Calculated properties

compound	case	method	remark	mean high-frequency relative permittivity
(Sc, Ta) co-doped monoclinic ZrO2 (P21/c) with 6.25% Sc and 6.25% Ta on the cation sites	relaxed lattice parameters and positions (zero stress), one Zr28Sc2Ta2O64 SQS, no configurational averaging	r²SCAN	not checked against measurements	4.88